crystal  method  remark  result
surface reaction Al(CH$_{3}$)$_{3}$Cl_ads → Al(CH$_{3}$)$_{2}$Cl_ads + CH$_{3}$_ads over Co(0001)  harmonic transition-state theory on rev-vdW-DF2  this method missed its lab check on barriers; a bond is so stretched that an adsorbate may be little more than its pieces; a reactant or product has no intact minimum  log10 k$_{f}$(200 °C) in s⁻¹ 11.6; log10 k$_{f}$(300 °C) in s⁻¹ 11.8; log10 k$_{f}$(400 °C) in s⁻¹ 11.8
CO on the Sc/Si-terminated ScSi(010) surface (c < a < b setting)  rev-vdW-DF2  the program warned about an electronic state  shortest C–Sc bond length between adsorbate and surface 2.16 Å; shortest O–Sc bond length between adsorbate and surface 2.16 Å; C–O bond distance in the adsorbate 1.24 Å